{"formula": "monoclinic C12H12Cl2CuN8O8", "sg": "#12", "xc": "HSE06", "largest magnitude of the magnetisation integrated over one Cu-centred atomic sphere [μ_B]": 0.73}
{"formula": "monoclinic Ca2CrTaO6", "sg": "#11", "xc": "HSE06", "largest magnitude of the magnetisation integrated over one Cr-centred atomic sphere [μ_B]": 2.44}
{"formula": "tetragonal MgFeRhO4", "sg": "#91", "xc": "HSE06", "largest magnitude of the magnetisation integrated over one Fe-centred atomic sphere [μ_B]": 4.07, "largest magnitude of the magnetisation integrated over one O-centred atomic sphere [μ_B]": 0.20}
{"formula": "A-site-ordered BaPrMn2O6", "xc": "HSE06", "remark": "4f moments left out", "largest magnitude of the magnetisation integrated over one Mn-centred atomic sphere [μ_B]": 3.14}
{"formula": "monoclinic MnBO3", "sg": "#15", "xc": "HSE06", "largest magnitude of the magnetisation integrated over one Mn-centred atomic sphere [μ_B]": 3.39}
{"formula": "trigonal BaMoSbO6", "sg": "#149", "xc": "HSE06", "largest magnitude of the magnetisation integrated over one Mo-centred atomic sphere [μ_B]": 0.54}
{"formula": "trigonal HfVCl6", "sg": "#163", "xc": "HSE06", "largest magnitude of the magnetisation integrated over one V-centred atomic sphere [μ_B]": 2.47}
{"formula": "monoclinic In2CrF5", "sg": "#12", "xc": "HSE06", "largest magnitude of the magnetisation integrated over one Cr-centred atomic sphere [μ_B]": 2.42}
{"formula": "monoclinic MgCo3P8O24", "sg": "#5", "xc": "HSE06", "largest magnitude of the magnetisation integrated over one Co-centred atomic sphere [μ_B]": 2.65}
{"formula": "orthorhombic Dy3ReO7", "sg": "#20", "xc": "HSE06", "remark": "4f moments left out", "largest magnitude of the magnetisation integrated over one Re-centred atomic sphere [μ_B]": 0.88}
{"formula": "Ca2MnHfO6", "sg": "P21/c", "xc": "HSE06", "largest magnitude of the magnetisation integrated over one Mn-centred atomic sphere [μ_B]": 2.62}
{"formula": "Ag3Cr2O8", "sg": "Cmce", "xc": "HSE06", "largest magnitude of the magnetisation integrated over one Ag-centred atomic sphere [μ_B]": 0.27, "largest magnitude of the magnetisation integrated over one O-centred atomic sphere [μ_B]": 0.10}